Simulation summary

formula  symmetry  functional  result
Zn<sub>3</sub>NaRb<sub>4</sub>F<sub>12</sub>  Im-3m  r2SCAN  ε″ (interband, 0.5 eV) 1.0; ε″ (interband, 0.75 eV) 0.18; ε″ (interband, 1 eV) 0.15; ε″ (interband, 1.25 eV) 0.63; ε″ (interband, 1.5 eV) 0.42; ε″ (interband, 2 eV) 0.16
AlMn<sub>4</sub>GeC<sub>2</sub>  P-6m2  r2SCAN  ε″ (interband, 3 eV) 16; ε″ (interband, 5 eV) 13
Ni2ZnGa  Fm-3m  r2SCAN  ε″ (interband, 0.5 eV) 11; ε″ (interband, 0.75 eV) 4.9; ε″ (interband, 1 eV) 6.2; ε″ (interband, 1.25 eV) 8.5; ε″ (interband, 1.5 eV) 11; ε″ (interband, 2 eV) 9.3
La3Zn4In7  C2/m  r2SCAN  ε″ (interband, 0.5 eV) 70; ε″ (interband, 0.75 eV) 47; ε″ (interband, 1 eV) 41; ε″ (interband, 1.25 eV) 35; ε″ (interband, 1.5 eV) 33; ε″ (interband, 2 eV) 24
Zn<sub>3</sub>Pt<sub>2</sub>Ge<sub>2</sub>  P6<sub>3</sub>/mmc  r2SCAN  ε″ (interband, 3 eV) 10; ε″ (interband, 5 eV) 8.4
Bi<sub>6</sub>AuPd  R-3  r2SCAN+rVV10  ε″ (interband, 0.5 eV) 178; ε″ (interband, 0.75 eV) 108; ε″ (interband, 1 eV) 73; ε″ (interband, 1.25 eV) 40; ε″ (interband, 1.5 eV) 31; ε″ (interband, 2 eV) 24
AlGa<sub>2</sub>ZnLa  I-4m2  r2SCAN  ε″ (interband, 0.5 eV) 62; ε″ (interband, 0.75 eV) 34; ε″ (interband, 1 eV) 36; ε″ (interband, 1.25 eV) 38; ε″ (interband, 1.5 eV) 28; ε″ (interband, 2 eV) 25
AgAuAl  Cmcm  r2SCAN  ε″ (interband, 0.5 eV) 57; ε″ (interband, 0.75 eV) 35; ε″ (interband, 1 eV) 21; ε″ (interband, 1.25 eV) 17; ε″ (interband, 1.5 eV) 19; ε″ (interband, 2 eV) 19
MgAl2  P63/mmc  r2SCAN  ε″ (interband, 0.5 eV) 240; ε″ (interband, 0.75 eV) 140; ε″ (interband, 1 eV) 82; ε″ (interband, 1.25 eV) 55; ε″ (interband, 1.5 eV) 41; ε″ (interband, 2 eV) 23
SnInSbSe  R3m  r2SCAN+rVV10  ε″ (interband, 0.5 eV) 0.05; ε″ (interband, 0.75 eV) 1.5; ε″ (interband, 1 eV) 3.5; ε″ (interband, 1.25 eV) 4.9; ε″ (interband, 1.5 eV) 7.4; ε″ (interband, 2 eV) 9.9
Ni<sub>2</sub>ZrB<sub>2</sub>  I4/mmm  r2SCAN  ε″ (interband, 3 eV) 9.7; ε″ (interband, 5 eV) 8.6
Pt<sub>2</sub>As  P6<sub>3</sub>/mmc  r2SCAN  ε″ (interband, 3 eV) 15; ε″ (interband, 5 eV) 8.3
PtCoHfMg  F-43m  r2SCAN  ε″ (interband, 3 eV) 12; ε″ (interband, 5 eV) 7.6
ZnY<sub>8</sub>As<sub>3</sub>Te<sub>4</sub>  R-3m  r2SCAN+rVV10  ε″ (interband, 0.5 eV) 44; ε″ (interband, 0.75 eV) 30; ε″ (interband, 1 eV) 17; ε″ (interband, 1.25 eV) 9.3; ε″ (interband, 1.5 eV) 5.6; ε″ (interband, 2 eV) 4.5
Ca2Au3GaGe4  P-4m2  r2SCAN  ε″ (interband, 3 eV) 14; ε″ (interband, 5 eV) 6.4
PdVZr<sub>2</sub>N  P4/mmm  r2SCAN  ε″ (interband, 0.5 eV) 41; ε″ (interband, 0.75 eV) 36; ε″ (interband, 1 eV) 26; ε″ (interband, 1.25 eV) 19; ε″ (interband, 1.5 eV) 22; ε″ (interband, 2 eV) 21
PtHfGe  Pnma  r2SCAN  ε″ (interband, 0.5 eV) 27; ε″ (interband, 0.75 eV) 19; ε″ (interband, 1 eV) 19; ε″ (interband, 1.25 eV) 25; ε″ (interband, 1.5 eV) 30; ε″ (interband, 2 eV) 22
GaPdMg<sub>2</sub>  P6<sub>3</sub>/mmc  r2SCAN  ε″ (interband, 3 eV) 14; ε″ (interband, 5 eV) 4.7
Ga<sub>2</sub>Y<sub>6</sub>S<sub>3</sub>  C2/m  r2SCAN  ε″ (interband, 0.5 eV) 37; ε″ (interband, 0.75 eV) 30; ε″ (interband, 1 eV) 22; ε″ (interband, 1.25 eV) 17; ε″ (interband, 1.5 eV) 16; ε″ (interband, 2 eV) 11
GaRuMnV  P4mm  r2SCAN  ε″ (interband, 3 eV) 25; ε″ (interband, 5 eV) 9.8
ordered SrSn<sub>0.5</sub>Ge<sub>0.5</sub>  Amm2  r2SCAN  ε″ (interband, 0.5 eV) 8.7; ε″ (interband, 0.75 eV) 11; ε″ (interband, 1 eV) 5.6; ε″ (interband, 1.25 eV) 3.5; ε″ (interband, 1.5 eV) 4.9; ε″ (interband, 2 eV) 13
IrSrN  P4<sub>2</sub>/mmc  r2SCAN  ε″ (interband, 0.5 eV) 18; ε″ (interband, 0.75 eV) 12; ε″ (interband, 1 eV) 14; ε″ (interband, 1.25 eV) 11; ε″ (interband, 1.5 eV) 8.6; ε″ (interband, 2 eV) 3.7
GaCuPtPd  Pmmm  r2SCAN  ε″ (interband, 0.5 eV) 29; ε″ (interband, 0.75 eV) 61; ε″ (interband, 1 eV) 64; ε″ (interband, 1.25 eV) 38; ε″ (interband, 1.5 eV) 28; ε″ (interband, 2 eV) 21
PtMo<sub>2</sub>  C2/m  r2SCAN  ε″ (interband, 0.5 eV) 97; ε″ (interband, 0.75 eV) 78; ε″ (interband, 1 eV) 63; ε″ (interband, 1.25 eV) 51; ε″ (interband, 1.5 eV) 48; ε″ (interband, 2 eV) 38
Mo<sub>4</sub>WV<sub>4</sub>  I4/mmm  r2SCAN  ε″ (interband, 0.5 eV) 67; ε″ (interband, 0.75 eV) 46; ε″ (interband, 1 eV) 38; ε″ (interband, 1.25 eV) 37; ε″ (interband, 1.5 eV) 33; ε″ (interband, 2 eV) 27
Zn<sub>2</sub>Ca<sub>2</sub>Ge  C2/m  r2SCAN  ε″ (interband, 0.5 eV) 35; ε″ (interband, 0.75 eV) 31; ε″ (interband, 1 eV) 22; ε″ (interband, 1.25 eV) 24; ε″ (interband, 1.5 eV) 21; ε″ (interband, 2 eV) 17
Zr4IrPd3  Pm  r2SCAN  ε″ (interband, 0.5 eV) 73; ε″ (interband, 0.75 eV) 44; ε″ (interband, 1 eV) 33; ε″ (interband, 1.25 eV) 29; ε″ (interband, 1.5 eV) 25; ε″ (interband, 2 eV) 19
Ir<sub>3</sub>RhCa<sub>2</sub>P<sub>4</sub>  P-4m2  r2SCAN  ε″ (interband, 3 eV) 9.3; ε″ (interband, 5 eV) 7.1
AuNbTaC  R3m  r2SCAN  ε″ (interband, 3 eV) 15; ε″ (interband, 5 eV) 8.6
D03 Mg<sub>3</sub>Y  Fm-3m  r2SCAN  ε″ (interband, 0.5 eV) 6.3; ε″ (interband, 0.75 eV) 14; ε″ (interband, 1 eV) 34; ε″ (interband, 1.25 eV) 44; ε″ (interband, 1.5 eV) 25; ε″ (interband, 2 eV) 20
Pd<sub>2</sub>CoTi<sub>3</sub>  P4/mmm  r2SCAN  ε″ (interband, 3 eV) 17; ε″ (interband, 5 eV) 11
Sc5GeBi4  I4/m  r2SCAN+rVV10  ε″ (interband, 0.5 eV) 7.1; ε″ (interband, 0.75 eV) 29; ε″ (interband, 1 eV) 26; ε″ (interband, 1.25 eV) 17; ε″ (interband, 1.5 eV) 14; ε″ (interband, 2 eV) 14